Calculated properties

YbCrTeO6 (P-31c) by r2SCAN+U => average QTAIM atomic volume of Yb 12.7 Å^3, average QTAIM atomic volume of Cr 7.6 Å^3, average QTAIM atomic volume of Te 8.4 Å^3, average QTAIM atomic volume of O 13.2 Å^3
PON9 (P2_1/c) by r2SCAN+rVV10 => mean Bader charge on phosphorus atoms 3.66 e, mean Bader charge on oxygen atoms -1.49 e, mean Bader charge on nitrogen atoms -0.24 e
Cs2NbIBr5 (I4mm) by r2SCAN+rVV10 => conduction-band effective mass parallel to the ab plane 1.7 m_0, c-axis electron effective mass 3.4 m_0
C28H28N2O8 (P-1) by r2SCAN+rVV10 => calculated electronic band gap 2.66 eV
ZrPt9Ga2 (P4/mmm) by r²SCAN => 4d-projected local density of states at the Fermi level per eV per zirconium atom 0.22, 5d-projected local density of states at the Fermi level per eV per platinum atom 0.67, 4s-projected local density of states at the Fermi level per eV per gallium atom 0.043, 4p-projected local density of states at the Fermi level per eV per gallium atom 0.082
Rb5NpO6 (C2/m) by r2SCAN shifted to the HSE06 gap => index of refraction at 589 nm along a principal axis tilted 5° from a 1.83, refractive index at 589 nm for light polarized along b 1.83, refractive index at 589 nm for light polarized nearly perpendicular to the ab plane 1.85
Cu3Au-type NaPb3 by r²SCAN => real part of the dielectric constant at a wavelength of 633 nm -32, absorptive part ε2 of the complex permittivity for 633 nm light 18
BaAl2Cl8 (P2/c) by r2SCAN+rVV10 => hole eff. mass (5° from c) 2.7 m_0, mh* (∥ b) 4.3 m_0, valence-band hole effective mass at an angle of 5° to the reciprocal axis a* 23 m_0
BaPd2PtAs2 (I4/mmm) by r²SCAN => average QTAIM atomic volume of Ba 27.7 Å^3, average QTAIM atomic volume of Pd 21.5 Å^3, average QTAIM atomic volume of Pt 29.9 Å^3, average QTAIM atomic volume of As 19.6 Å^3
Cu8AuZn4 (Pmm2) by r²SCAN => average QTAIM atomic volume of Cu 12.3 Å^3, average QTAIM atomic volume of Au 20.3 Å^3, average QTAIM atomic volume of Zn 12.2 Å^3
ZrTe5 (zirconium pentatelluride) (Cm) by r2SCAN+rVV10 => single-crystal elastic constant C44 11.5 GPa, single-crystal elastic constant C55 4.6 GPa, single-crystal elastic constant C66 24.8 GPa, single-crystal elastic constant C15 1.0 GPa, single-crystal elastic constant C25 0.0 GPa, single-crystal elastic constant C35 1.0 GPa
Sc5Ni9Si7 (P-6) by r²SCAN => real part of the dielectric constant at a wavelength of 633 nm 1.7, absorptive part ε2 of the complex permittivity for 633 nm light 20
LaRhSn3 (P2/m) by r²SCAN => volume per atom 25.7 Å3/atom
Ba2Pt3ZnSn4 (P-4m2) by r²SCAN => Im ε_inter at ħω = 3 eV 6.2, Im ε_inter at ħω = 5 eV 7.4
CrNi3 (I4/mmm) by r²SCAN => net magnetization 0.10 Bohr magnetons per atom
K2NdIO6 (Fm-3m) by r²SCAN => enthalpy of formation -1.83 eV atom⁻¹
Sc4AuGa3 (P4/mmm) by r²SCAN => single-crystal elastic constant C11 113 GPa, single-crystal elastic constant C12 81.7 GPa, single-crystal elastic constant C13 77.5 GPa, single-crystal elastic constant C33 114 GPa, single-crystal elastic constant C44 65.0 GPa, single-crystal elastic constant C66 59.3 GPa
Ti3V2Ga6 (Pmmn) by r²SCAN => volume per atom 15.5 Å3/atom
Mn5Si3 (I4mm) by r²SCAN => B0 120 GPa
trigonal V6C5 by r²SCAN => ρλ product along the least favorable axis 31.3 ×10⁻¹⁶ Ω m²
CoRu2O6 (Cmmm) by r2SCAN+U => shortest Ru–O bond length 1.91 angstrom, shortest Co–O bond length 1.96 angstrom
Sr2Fe2O5 (Ima2) by r2SCAN+U => highest spin moment in any atom-centred sphere 3.89 μ_B, energy of the most stable non-altermagnetic spin configuration with respect to the most stable altermagnetic one -32 meV per magnetic atom [experimental value: Sr2Fe2O5 (Pnma): ordered moment = 4.5 μB (for Fe, 77 K)]
C10H24CdCl2N4S2 (P-1) by r2SCAN+rVV10 => C 2p orbital occupancy per atom 2.8, mean energy of the filled carbon 2p states measured from the valence band edge -4.29 eV, S 3p orbital occupancy per atom 4.3, mean energy of the filled sulfur 3p states measured from the valence band edge -1.88 eV, Cl 3p orbital occupancy per atom 5.7, mean energy of the filled chlorine 3p states measured from the valence band edge -1.62 eV
SrZnIn (P-6m2) by r²SCAN => mean Bader charge on strontium atoms 1.35 e, mean Bader charge on zinc atoms -0.54 e, mean Bader charge on indium atoms -0.81 e
Np2O5Cl4 (P-1) by r2SCAN+rVV10 => principal EFG component Vzz at the Np site 125 ×10²¹ V/m², EFG asymmetry parameter η at the Np site 0.16
Sr3Ca12Al (P4/mmm) by r²SCAN => absorption cross section per particle volume (C_abs/V) for a small sphere immersed in water, 400 to 700 nm 65 μm²/μm³, absorption cross section per particle volume (C_abs/V) for a small sphere immersed in water, 700 to 1350 nm 6.4 μm²/μm³
Ir2Zn3 (C2/m) by r²SCAN => width of the hyperbolic frequency range 0.00 eV, avg. Im ε_inter for λ from 800 to 2500 nm 37
EuRuGa (P4/nmm) by r²SCAN => bare Drude plasma energy 3.02 eV, minimum unscreened plasma energy over polarizations 2.56 eV, energy of the lowest-lying plasmon 12.55 eV, solar absorptance αs (opaque) 52 %, VLT (10 nm film) 28 %, width of the hyperbolic frequency range 0.00 eV
KTl3Cl4 (Cmmm) by HSE06 => calculated electronic band gap 3.20 eV
C24H32N6O2S4 (P-1) by r2SCAN+rVV10 => calculated electronic band gap 2.06 eV
Cu4AgSb (F-43m) by r²SCAN => B0 121 GPa
EuAtCl (Pnma) by r2SCAN+rVV10 shifted to the HSE06 gap => refractive index along the a axis at 589 nm 2.12, refractive index at 589 nm for light polarized along b 2.13, index of refraction along c at a wavelength of 589 nm 2.10